Simulation summary

1. beta-Ga2O3 (space group No. 12), point defect Ti_Ga, charge 0, spin 1/2, on the Ga site with 6 O at a mean 2.00 Å, about Cs symmetry, nucleus: Ti with 6 O at 1.96 to 2.14 Å, part of the defect and with the most spin: DD-PBE0 on HSE06 geometries (remark: transition-metal guests' couplings missed their lab check; the orbital term is left out, and may be large) ⁴⁷Ti anisotropic hyperfine coupling b (A∥ = a + 2b) 17.5 MHz
2. ordered Hf0.5Zr0.5O2 (space group No. 7), (Ti_Hf–Ga_Hf) defect complex, polar orthorhombic phase, Hf and Zr in alternate (001) planes, charge 0, spin 1/2, about C1 symmetry, nucleus: Ti with 7 O at 1.85 to 2.38 Å, part of the defect, 1.85 Å from the atom with the most spin: HSE06 (remark: transition-metal guests' couplings missed their lab check; a lower, rearranged state exists; the orbital term is left out, and may be large) ⁴⁷Ti anisotropic hyperfine coupling b (A∥ = a + 2b) 0.25 MHz
3. monoclinic ZrO2 (space group No. 14), (V_O–Ti_Zr) defect complex, charge +1, spin 1/2, on the O site with 3 Zr at a mean 2.09 Å, about C1 symmetry, nucleus: Ti with 6 O at 1.95 to 2.33 Å, part of the defect and with the most spin: r²SCAN on HSE06 geometries (remark: transition-metal guests' couplings missed their lab check; the orbital term is left out, and may be large; in a test radical the isotropic part was over 25% off the all-electron value) ⁴⁷Ti anisotropic hyperfine coupling b (A∥ = a + 2b) 13.5 MHz
4. diamond-cubic Ge (space group Fd-3m), interstitial Ti, at the measured lattice, charge +1, spin 3/2, about Td symmetry, nucleus: Ti with 10 Ge at 2.57 to 2.88 Å, part of the defect and with the most spin: PBEsol on HSE06 geometries (remark: transition-metal guests' couplings missed their lab check; the orbital term is left out, and may be large) ⁴⁷Ti anisotropic hyperfine coupling b (A∥ = a + 2b) 0.00 MHz
5. 4H-SiC (space group P63mc), Mg on Si's site next to Ti on Si's site, 4H polytype, charge 0, spin 1, on the quasi-cubic site of Si and the quasi-cubic site of Si, about C1 symmetry, nucleus: Ti with 4 C at 1.91 to 2.03 Å, part of the defect, 4.98 Å from the atom with the most spin: HSE06 (remark: transition-metal guests' couplings missed their lab check; the ground state is unsure; the orbital term is left out, and may be large) ⁴⁷Ti anisotropic hyperfine coupling b (A∥ = a + 2b) 0.22 MHz
6. tetragonal SrTiO3 (space group No. 140), point defect Mo_Ti, charge 0, spin 1, about C4h symmetry, nucleus: Ti with 6 O at 1.93 to 2.00 Å, 3.93 Å from the atom with the most spin, mean of 4 alike: PBEsol on HSE06 geometries (remark: hardly checked against measurements for such a metal; some of the distortion may be the host's own; the orbital term is left out, and may be large) ⁴⁷Ti anisotropic hyperfine coupling b (A∥ = a + 2b) 0.44 MHz
7. MgO, (V_O–Ti_Mg) defect complex, charge +1, spin 1/2, about C2v symmetry, nucleus: Ti with 5 O at 2.01 to 2.13 Å, part of the defect and with the most spin: DD-PBE0 on HSE06 geometries (remark: transition-metal guests' couplings missed their lab check; the orbital term is left out, and may be large) ⁴⁷Ti anisotropic hyperfine coupling b (A∥ = a + 2b) 17.2 MHz
8. HfO2 (space group No. 29), point defect Ti_Hf, charge +1, spin 1/2, about C1 symmetry, nucleus: Ti with 7 O at 1.89 to 2.26 Å, part of the defect, 2.14 Å from the atom with the most spin: r²SCAN on HSE06 geometries (remark: transition-metal guests' couplings missed their lab check; a lower, rearranged state exists; the electron may be partly the host's own; the orbital term is left out, and may be large; in a test radical the isotropic part was over 25% off the all-electron value) ⁴⁷Ti anisotropic hyperfine coupling b (A∥ = a + 2b) -0.19 MHz